Calculated properties

Experiment gives ZnO (P63mc) an ionisation energy of 7.82 eV (photothreshold). HSE06@PBE gives the (001) surface plane of B1 zinc oxide (10.8 Å thin film) an ionization potential of 6.58 eV.
HSE06 gives P at the S position in a sheet of InS (indium monosulfide) (with 12.5% phosphorus) (remark: doubtful) an ionization potential of 6.56 eV.
SCAN gives the (11-20) surface of AgCuGa2O4 in P-6m2 (4.5 Å film) an ionization potential of 4.75 eV.
SCAN gives the (010) surface plane of monoclinic Al$_{3}$PAs$_{2}$ in Cc, #9 (6.0 Å thin film) an ionization potential of 5.56 eV.